First-principles data

HSE06 hybrid DFT gives MgBaSe2 (Cmcm, No. 63) (on the lattice of BaMgS2) a theoretical min. direct gap of 2.717 eV. r2SCANh gives InNaCs2I4 (P2/m, No. 10) (+2% biaxial strain in the (001) plane) a theoretical min. direct gap of 3.698 eV. DD-r2SCANH predicts that Ga4NP2As (I-42m, No. 121) (+5.4% shear strain between [110] and [001]) has a theoretical min. direct gap of 1.404 eV. HSE06 hybrid DFT gives Ga2O3 (gallium sesquioxide) (Pnma, No. 62) (on the lattice of Sc2O3) (remark: doubtful: the cells may differ in a second way, such as a distortion that only some of them made, so their differences needn't come from the stated change) a theoretical min. direct gap of 2.706 eV. Experimentally, unstrained Ga2O3 (β, C2/m) has a smallest direct gap of 4.9 eV (ARPES). TASK gives YBaF5 (P4/mmm, No. 123) a theoretical min. direct gap of 8.728 eV. evGW0@r2SCAN predicts that CaGa2As2O7 (R32) has a theoretical min. direct gap of 6.697 eV. HISS gives ordered In0.5Ga0.5SeI (Cm, No. 8) (+1.5% biaxial strain in the (010) plane) a theoretical min. direct gap of 2.466 eV. DD-RSH-CAM predicts that YTeH (P-6m2, No. 187) (-3.6% uniaxial strain along [0001]) has a theoretical min. direct gap of 2.039 eV. DFT (PBEsol) gives ordered Sc0.25Ga0.5Al0.25N (Pmm2, No. 25) (+1% uniaxial strain along [100]) a theoretical min. direct gap of 2.740 eV. r2SCAN+rVV10 gives Sn2SiS2Se4 (P3m1, No. 156) (on the lattice of Sn2GeS2Se4) a theoretical min. direct gap of 0.999 eV. DFT-LDA predicts that ordered Cs0.5Rb0.5LaO2 (P-6m2, No. 187) has a theoretical min. direct gap of 3.063 eV. HSE06 hybrid DFT gives PbBaSe2 (P4/mmm, No. 123) a theoretical min. direct gap of 1.593 eV. HSE06 hybrid DFT gives ThCaRb2O4 (P2/m, No. 10) (+3.6% biaxial strain in the (010) plane) a theoretical min. direct gap of 4.408 eV. DFT (PBEsol) gives BaCu2O2 (I41/amd) (+6.75% shear strain between [001] and [100]) a theoretical min. direct gap of 1.185 eV. HISS gives TiLu2O5 (Cmcm, No. 63) a theoretical min. direct gap of 5.626 eV. DFT (PBEsol) gives TlSbTeO6 (P312, No. 149) (-1% biaxial strain in the (0001) plane) a theoretical min. direct gap of 2.020 eV.